Calculated properties

Q: What does GGA-PBEsol give for MgCdTe2 in P-4m2 (+2.4% uniaxial strain along [001], other dimensions held)?
A: The theoretical smallest direct gap is 1.324 eV.

Task: estimate the DFT-LDA result for Cd2Zn2S3Se in P3m1 (+3% biaxial strain in the (0001) plane).
Answer: theoretical smallest direct gap 0.955 eV

Q: What does HSE give for a 2D form of titanium disulfide?
A: The theoretical smallest direct gap is 1.188 eV.

Task: estimate the PW91 result for AlGa2InSb4 in Pmm2.
Answer: theoretical smallest direct gap 0.206 eV